Crystal, Symmetry, Theory, Interband ε2 (0.5 eV), Interband ε2 (0.75 eV), Interband ε2 (1 eV), Interband ε2 (1.25 eV), Interband ε2 (1.5 eV), Interband ε2 (2 eV)
tetragonal Ta4NiP, "P4/mcc, tetragonal", r2SCAN, 66, 42, 40, 33, 36, 28
Hf2Zn3Al, Pmm2, r2SCAN, 35, 26, 23, 23, 23, 16